First-principles data

elementary step MoOF4* → MoOF3* + F* on CH3-covered Mo(110) with 7.1 preadsorbed CH3 per nm², surface cell area 1.12 nm² | harmonic transition-state theory on RPBE//rev-vdW-DF2 (remark: the barrier may be too high, as the path starts above the reactants' lowest state; the layer rearranges into a higher form than its reference, and a lower one may exist; any barrier to entering the layer is left out; may be too fast, as any rise to the separated fragments isn't counted) | log10 of the reaction probability per collision from the gas (300 °C, if the layer doesn't block it): -14.6
HCOOH* → HCO* + OH* on CO/Ir(111) (CO precoverage = 3.9 nm⁻²), surface cell area 1.03 nm² | harmonic transition-state theory on RPBE//rev-vdW-DF2 (remark: any barrier to entering the layer is left out) | log10 of the reaction probability per collision from the gas (300 °C, if the layer doesn't block it): -13.9
reaction Rh(Me-amd)(CO)2* → Rh(Me-amd)(CO)* + CO* on Rh(111) precovered with 11.4 Al per nm², 1.57 nm² cell, Me-amd: N,N'-dimethylacetamidinate | harmonic transition-state theory on RPBE//rev-vdW-DF2 (remark: the layer has a lower arrangement that the search missed; the barrier may be far too high, as the path may not begin at the reactant's lowest pose; the surface itself rearranges; the search may have missed a lower arrangement of the layer; only an estimate, as no saddle converged; may be too fast, as any rise to the separated fragments isn't counted) | log10 of the reaction probability per collision from the gas (300 °C): -0.1
splitting of surface-bound Al(CH3)2Cl into adsorbed Al(CH3)2 and one chlorine adatom on the aluminum-terminated (110) face of Al3Ta precovered with 5.7 iodine atoms per square nanometer, surface cell area 1.4 nm² | harmonic transition-state theory on r2SCAN+rVV10//rev-vdW-DF2 (remark: the same calculation in rev-vdW-DF2 missed its lab check on clean surfaces' barriers; the layer rearranges into a higher form than its reference, and a lower one may exist; any barrier to entering the layer is left out; may be too fast, as any rise to the separated fragments isn't counted) | log10 of the reaction probability per collision from the gas (300 °C, if the layer doesn't block it): -2.5
reaction Cu(hfac)(cod)* → Cu(cyclo[CH2CH2CHCHCH2CHCHCH])(hfac)* + H* on Al-terminated θ-CuAl2(001) precovered with 1.6 hfac per nm², 1.83 nm² cell, cod: 1,5-cyclooctadiene, hfac: hexafluoroacetylacetonate | harmonic transition-state theory on RPBE//rev-vdW-DF2 (remark: the barrier may be far too high, as the path may not begin at the reactant's lowest pose; the surface itself rearranges; the layer rearranges into a higher form than its reference, and a lower one may exist; the barrier may be too low, as DFT didn't follow the whole path; may be too fast, as any rise to the separated fragments isn't counted) | log10 of the reaction probability per collision from the gas (300 °C, if the layer doesn't block it): -23.6
reaction SiH2Cl2* → SiH2Cl* + Cl* on Si-terminated CoSi2(111) precovered with 2.7 Me-amd per nm², 1.49 nm² cell, Me-amd: N,N'-dimethylacetamidinate | harmonic transition-state theory on optB88-vdW//rev-vdW-DF2 (remark: the same calculation in rev-vdW-DF2 missed its lab check on clean surfaces' barriers; the layer has a lower arrangement that the search missed; the barrier may be too low, as DFT didn't follow the whole path; any barrier to entering the layer is left out) | log10 of the reaction probability per collision from the gas (300 °C, if the layer doesn't block it): 0.0
reaction SiH3Cl* → SiH3* + Cl* on Si-terminated tetragonal MoSi2(112) precovered with 9.7 CO per nm², surface cell area 1.24 nm² | harmonic transition-state theory on optB88-vdW//rev-vdW-DF2 (remark: the same calculation in rev-vdW-DF2 missed its lab check on clean surfaces' barriers; the layer has a lower arrangement that the search missed; the surface itself rearranges; counts from the reactant's rearranged layer; the top may be too high, as its layer is in a higher form than the reactant's; may include a further rebuilding of the surface; only an estimate, as no saddle converged) | log10 of the reaction probability per collision from the gas (300 °C, if the layer doesn't block it): -18.8
the reaction AlCl3* → AlCl2* + Cl* on Al/Co-terminated CoAl(110) precovered with 6.6 Cl per nm², 0.91 nm² cell | harmonic transition-state theory on RPBE//rev-vdW-DF2 (remark: the saddle has no imaginary mode on a rigid slab; the layer rearranges into a higher form than its reference, and a lower one may exist; any barrier to entering the layer is left out; may be too fast, as any rise to the separated fragments isn't counted) | log10 of the reaction probability per collision from the gas (300 °C, if the layer doesn't block it): -16.4
Nb(CH3)3Cl2(ads) → Nb(CH3)3Cl(ads) + Cl(ads) on Si-terminated NbSi2(10-12), N(CH3)2-precovered at 3.3 nm⁻², surface cell area 1.53 nm² | harmonic transition-state theory on RPBE//rev-vdW-DF2 (remark: the surface itself rearranges; the search may have missed a lower arrangement of the layer; may be too fast, as any rise to the separated fragments isn't counted) | log10 of the reaction probability per collision from the gas (300 °C, if the layer doesn't block it): -27.0
the reaction Si2Cl6* → 2 SiCl3* on Co/Si-terminated CoSi(100) precovered with 1.9 (Cp) per nm², 1.56 nm² cell | harmonic transition-state theory on RPBE//rev-vdW-DF2 (remark: the barrier may be far too high, as the path may not begin at the reactant's lowest pose; may be too fast, as any rise to the separated fragments isn't counted) | log10 of the reaction probability per collision from the gas (300 °C, if the layer doesn't block it): -24.9
the reaction CH3CH2I* → C2H5* + I* on Ru(0001) precovered with 2.5 acac per nm², 1.59 nm² cell, acac: acetylacetonate | harmonic transition-state theory on r2SCAN+rVV10//rev-vdW-DF2 (remark: the same calculation in rev-vdW-DF2 missed its lab check on clean surfaces' barriers; any barrier to entering the layer is left out) | log10 of the reaction probability per collision from the gas (300 °C, if the layer doesn't block it): 0.0
reaction Sc(Me-amd)Cp2* → Sc(cyclo[CCHCHCHCH])(Me-amd)(Cp)* + H* on Al/Sc-terminated Al3Sc(111) precovered with 2.5 CH3CH(CH2)CH3 per nm², 2.03 nm² cell, Me-amd: N,N'-dimethylacetamidinate | harmonic transition-state theory on rev-vdW-DF2 (remark: this method missed its lab check on clean surfaces' barriers; any barrier to entering the layer is left out; may be too fast, as any rise to the separated fragments isn't counted) | log10 of the reaction probability per collision from the gas (300 °C, if the layer doesn't block it): -5.2
reaction SiF4* → SiF3* + F* on Ru/Si-terminated CsCl-type RuSi(110) precovered with 12.3 F per nm², surface cell area 0.97 nm² | harmonic transition-state theory on RPBE//rev-vdW-DF2 (remark: the layer has a lower arrangement that the search missed; the surface itself rearranges; counts from the reactant's rearranged layer; may include a further rebuilding of the surface) | log10 of the reaction probability per collision from the gas (300 °C, if the layer doesn't block it): -30.2
Al(CH3)2Cl* → Al(CH3)Cl* + CH3* on Al/Rh-terminated RhAl(110) with 15.8 Rh/nm² preadsorbed, surface cell area 1.01 nm² | harmonic transition-state theory on optB88-vdW//rev-vdW-DF2 (remark: the same calculation in rev-vdW-DF2 missed its lab check on clean surfaces' barriers; no saddle, as the path falls straight to the products; may be too fast, as any rise to the separated fragments isn't counted) | log10 of the reaction probability per collision from the gas (300 °C): 0.0
SiH3Cl(ads) → SiH3(ads) + Cl(ads) on Si-terminated NiSi2(111), CO-precovered at 7.8 nm⁻², surface cell area 1.15 nm² | harmonic transition-state theory on optB88-vdW//rev-vdW-DF2 (remark: the same calculation in rev-vdW-DF2 missed its lab check on clean surfaces' barriers; the layer has a lower arrangement that the search missed; the surface itself rearranges; counts from the reactant's rearranged layer; the top may be too high, as its layer is in a higher form than the reactant's; the layer is metastable) | log10 of the reaction probability per collision from the gas (300 °C, if the layer doesn't block it): -10.8
dissociation of SiH3N(CH3)2* into SiH2N(CH3)2* and H* on the Si-terminated C54 TiSi2(111) surface precovered with 5.9 I atoms/nm², surface cell area 1.36 nm² | harmonic transition-state theory on optB88-vdW//rev-vdW-DF2 (remark: the same calculation in rev-vdW-DF2 missed its lab check on clean surfaces' barriers; the layer has a lower arrangement that the search missed; the saddle has no imaginary mode on a rigid slab; the surface itself rearranges; any barrier to entering the layer is left out; may be too fast, as any rise to the separated fragments isn't counted) | log10 of the reaction probability per collision from the gas (300 °C, if the layer doesn't block it): -10.8